Crystal & Symmetry & System & Method & Remark & Result \\
\hline
WVS2Se2 & #187 & - & r2SCAN meta-GGA & - & density of states within about 0.2 eV of the Fermi level 0.282 states/eV per atom; spin polarisation near the Fermi level -43.08 %; largest spin moment on one atom 0.981 μB \\
ZrNb3Co & #160 & - & DFT-LDA & - & density of states within about 0.2 eV of the Fermi level 1.024 states/eV per atom \\
Ru3MoN2 & #156 & lattice fixed to that of Ta3MoN2 & DFT (PBEsol) & doubtful: a control may not isolate what it is meant to, or may not be quite as described & density of states within about 0.2 eV of the Fermi level 0.637 states/eV per atom \\
Co2Mn3 & #12 & - & PBEsol+SOC & not the ground state & density of states within about 0.2 eV of the Fermi level 1.495 states/eV per atom; largest spin moment on one atom 0.021 μB \\